Calculated properties

* BaNiZnP4 [I-4m2]: r2SCAN ΔHf -0.60 eV/atom
* Sr2Rh3Pd [R-3m]: r2SCAN with the coupling to phonons electronic heat capacity coefficient γel (r2SCAN functional) 18.79 mJ/(mol K²)
* BaHF [P4/nmm]: r2SCAN+rVV10 net spin moment 0.00 Bohr magnetons per atom
* AgCdScI6 [P312]: r2SCAN+rVV10 net spin moment 0.00 Bohr magnetons per atom